When a cubic ThN (100)/rock-salt InTe (111) stack is calculated with r2SCAN+rVV10, the W_sep is 1.71 J/m², the minimum distance across the interface d_min is 3.07 Å and the contact potential across the interface is -2.61 eV.

We ran r2SCAN+rVV10 on P4mm PbTiO3(210) on Pm-3m Mg3NF3(100) and found that its W_sep is 1.54 J/m², its minimum distance across the interface d_min is 1.98 Å and its interface dipole is 0.240 eV.

When a cubic ScAl3 (100)/hexagonal CrSb (10-10) stack is calculated with r2SCAN+rVV10, the W_sep is 1.79 J/m², the minimum distance across the interface d_min is 2.58 Å and the contact potential across the interface is -1.24 eV.

When a tetragonal WO3 (001)/tetragonal SnO (001) stack is calculated with r2SCAN+rVV10, the W_sep is 0.554 J/m², the minimum distance across the interface d_min is 2.98 Å and the interface dipole is 2.24 eV.

We ran r2SCAN+rVV10 on a cubic SnTe (100)/trigonal CaMg2N2 (0001) stack and found that its W_sep is 0.792 J/m², its minimum distance across the interface d_min is 2.21 Å and its interface dipole is 1.55 eV.

We ran r2SCAN+rVV10 on Fm-3m MgO(100) on Pm-3m CsPbCl3(100) and found that its W_sep is 0.418 J/m², its minimum distance across the interface d_min is 2.95 Å and its interface dipole is 0.0487 eV.

When an orthorhombic YCuS2 (100)/cubic RbF (100) stack is calculated with r2SCAN+rVV10, the W_sep is 0.554 J/m², the minimum distance across the interface d_min is 2.12 Å and the interface dipole is 3.02 eV.

We ran r2SCAN+rVV10 on a tetragonal PbTiO3 (100)/rhombohedral TlSbTe2 (10-14) stack and found that its W_sep is 0.565 J/m², its minimum distance across the interface d_min is 2.77 Å and its interface dipole is -0.205 eV.

When a rhombohedral KLaO2 (0001)/hexagonal MoTe2 (0001) stack is calculated with r2SCAN+rVV10, the W_sep is 0.304 J/m², the minimum distance across the interface d_min is 3.70 Å and the interface dipole is -2.71 eV.

We ran r2SCAN+rVV10 on a trigonal Te (10-10)/orthorhombic RuSb2 (010) stack and found that its W_sep is 0.820 J/m², its minimum distance across the interface d_min is 2.60 Å and its interface dipole is -0.354 eV.

We ran r2SCAN+rVV10 on P-4m2 AlInP2(100) [zincblende (110)] on Fm-3m MgO(100) and found that its W_sep is 0.579 J/m², its minimum distance across the interface d_min is 1.89 Å and its interface dipole is 2.45 eV.

We ran r2SCAN+rVV10 on a tetragonal Nb4O5 (100)/hexagonal Mg (0001) stack, fit 3 and found that its W_sep is 2.25 J/m², its minimum distance across the interface d_min is 1.93 Å and its contact potential across the interface is 0.240 eV.

We ran r2SCAN+rVV10 on R-3 CaSnO3(10-14) on Pm-3m SrTiO3(110) and found that its W_sep is 1.77 J/m², its minimum distance across the interface d_min is 2.04 Å and its interface dipole is 0.368 eV.

We ran r2SCAN+rVV10 on an orthorhombic Sr3P4 (010)/tetragonal Sr4P2O (101) stack and found that its W_sep is 0.792 J/m², its minimum distance across the interface d_min is 2.31 Å and its interface dipole is 0.711 eV.

We ran r2SCAN+rVV10 on Ibam V6Si5(011) on Cmcm TaB(111), fit 2 and found that its W_sep is 4.43 J/m², its minimum distance across the interface d_min is 2.01 Å and its contact potential across the interface is -0.451 eV.

When an orthorhombic Co2Si (100)/monoclinic PbTi3O7 (101) stack is calculated with r2SCAN+rVV10 (remark: this method failed a lab check: work of separation), the W_sep is 1.66 J/m².

We ran r2SCAN+rVV10 on an orthorhombic Ba3P4 (110)/rock-salt MgO (100) stack and found that its W_sep is 0.447 J/m², its minimum distance across the interface d_min is 2.73 Å and its interface dipole is 0.0980 eV.

We ran r2SCAN+rVV10 on a wurtzite-derived Mg2PN3 (100)/chalcopyrite CuAlTe2 (110) stack and found that its W_sep is 0.656 J/m², its minimum distance across the interface d_min is 1.87 Å and its interface dipole is -1.85 eV.

When a cubic SrO (100)/rhombohedral NaNO3 (10-14) stack is calculated with r2SCAN+rVV10, the W_sep is 0.345 J/m², the minimum distance across the interface d_min is 2.41 Å and the interface dipole is -0.0242 eV.

When a hexagonal LiPd (10-10)/tetragonal SrMoO4 (001) stack is calculated with r2SCAN+rVV10 (remark: this method failed a lab check: work of separation), the W_sep is 0.858 J/m².

We ran r2SCAN+rVV10 on a hexagonal Cr2AlC (0001)/scheelite-type HfGeO4 (001) stack, fit 2 (remark: this method failed a lab check: work of separation) and found that its W_sep is 2.75 J/m².

When a cubic Sr3SnO (111)/rhombohedral PdCoO2 (0001) stack is calculated with r2SCAN+rVV10, the W_sep is 4.43 J/m², the minimum distance across the interface d_min is 2.15 Å and the contact potential across the interface is -4.96 eV.

When a rhombohedral Ge4As2Te7 (0001)/cubic PbS (111) stack is calculated with r2SCAN+rVV10, the W_sep is 0.341 J/m² and the minimum distance across the interface d_min is 3.43 Å.

We ran r2SCAN+rVV10 on a tetragonal CuInSe2 (101)/rhombohedral Ag3AsSe3 (11-20) stack and found that its W_sep is 0.714 J/m², its minimum distance across the interface d_min is 2.60 Å and its interface dipole is 0.331 eV.

When a tetragonal Zr2Si (101)/cubic ScB12 (100) stack is calculated with r2SCAN+rVV10, the W_sep is 4.01 J/m², the minimum distance across the interface d_min is 2.03 Å and the contact potential across the interface is -1.74 eV.

We ran r2SCAN+rVV10 on a hexagonal C (0001)/β-Mg2V2O7 (001) stack (remark: this method failed a lab check: work of separation) and found that its W_sep is 0.278 J/m².

We ran r2SCAN+rVV10 on a tetragonal Ti5Si4 (101)/tetragonal Ba2HfS4 (001) stack, fit 2 (remark: this method failed a lab check: work of separation) and found that its W_sep is 1.14 J/m².

When a rhombohedral Ni3S2 (10-11)/cubic LaN (100) stack is calculated with r2SCAN+rVV10 (remark: this method failed a lab check: work of separation), the W_sep is 1.31 J/m².

When a B2 PrMg (110)/bcc Nb (110) stack is calculated with r2SCAN+rVV10, the W_sep is 2.64 J/m², the minimum distance across the interface d_min is 2.89 Å and the contact potential across the interface is -1.18 eV.

We ran r2SCAN+rVV10 on a rock-salt HoAs (100)/tetragonal Ba2ZnN2 (001) stack (remark: this method failed a lab check: work of separation) and found that its W_sep is 1.53 J/m².

When Fm-3m KF(100) on C2/m Sc2Si2O7(110) is calculated with r2SCAN+rVV10, the W_sep is 0.696 J/m², the minimum distance across the interface d_min is 2.07 Å and the interface dipole is -2.93 eV.

When a rhombohedral Sb (0001)/cubic TiN (100) stack is calculated with r2SCAN+rVV10, the W_sep is 0.652 J/m², the minimum distance across the interface d_min is 3.02 Å and the contact potential across the interface is 1.47 eV.